Computed values

Sn2CO6 [C222] was studied in r²SCAN+D3(BJ)-ATM, where its me* equals 0.43 m_e.

cubic perovskite CsCdF3 [Pm-3m] (-2.4% biaxial strain in the (001) plane, other dimensions held) was studied in LDA, where its me* equals 0.38 m_e.

HfZrO4 [Pc] (at 10 GPa) was studied in GGA-PBEsol (remark: doubtful), where its me* equals 1.72 m_e.

SnAsBr [P3m1] was studied in TPSS, where its me* equals 0.37 m_e.

Ge2Ga2O5 [P-3m1] was studied in r²SCAN+rVV10, where its me* equals 0.83 m_e.

Within GGA-PBEsol, CaZn2P2 [P-3m1] (biaxially strained by +1.5% in the (11-20) plane) is found to have a me* of 0.32 m_e.

PbZnS2 [P3m1] was studied in GGA-PBEsol, where its me* equals 0.41 m_e.

PbSiC2 [P3m1] (constrained to the SnSiC2 lattice) was studied in GGA-PBEsol, where its me* equals 0.43 m_e.

Within WC, GeSi3O8 [C2] (biaxially strained by +1.6% in the (001) plane) is found to have a me* of 0.69 m_e.

AlBN2 [P-4m2] (-2% biaxial strain in the (100) plane) was studied in PBEsol+D3, where its me* equals 0.42 m_e.

Within MS2, cubic BaTiO3 ([001], [110] shear strain component = +3.6%) is found to have a me* of 0.61 m_e. Measurements on BaTiO3 (P4mm) find an electron mass of 6.5 m_e (n-type).

Ga3AlN4 [C2/m] was studied in GLLB-SC (remark: doubtful), where its me* equals 0.32 m_e.

arsenopyrite (FeAsS) was studied in GGA-PBEsol, where its me* equals 2.81 m_e.

Cs2PbSnCl6 [P4/mmm] was studied in GGA-PBEsol, where its me* equals 0.20 m_e.

TaNbO5 [Pmc2_1] (+3% biaxial strain in (010), no Poisson relaxation) was studied in GGA-PBE, where its me* equals 1.02 m_e.

Within GGA-PBEsol, CdZnSnGeO6 [R3] ([0001], [1-100] shear strain component = +1.8%) is found to have a me* of 0.19 m_e.

Within LDA, CdPbTe2 [P-4m2] is found to have a me* of 0.23 m_e.

Within GGA-PBE, forsterite (Mg2SiO4) [Pnma] (+1.5% axial strain along [100] at fixed cross-section) is found to have a me* of 0.40 m_e.

Within r²SCAN, CdHgZn2S4 [P3m1] (-2% biaxial strain in the (0001) plane) is found to have a me* of 0.13 m_e.

Within TPSS, SnSi5C6 [Cm] (+1.5% uniaxial strain along [001]) is found to have a me* of 0.38 m_e.

Mg2Pb [Fm-3m] (at 6 GPa) was studied in mBJ (remark: doubtful: the gap is so narrow that the bands may be inverted), where its me* equals 0.25 m_e. Experiment gives Mg2Pb (Fm-3m) at ambient pressure an electron mass of 0.04 m_e.

CsSi [I41/acd] (+1.5% biaxial strain in the (100) plane) was studied in GGA-PBEsol (remark: doubtful), where its me* equals 0.52 m_e.

SnGe5N8 [F-43m] (+1.6% axial strain along [001] at fixed cross-section) was studied in GLLB-SC, where its me* equals 0.15 m_e.

BaSrHf2O6 [P4/mmm] (under an applied pressure of 5 GPa) was studied in LDA, where its me* equals 0.43 m_e.